First-principles data

Task: estimate the r2SCAN+U result for OsCr2O6 (P42/mnm).
Answer: mass per unit volume 7.08 g/cc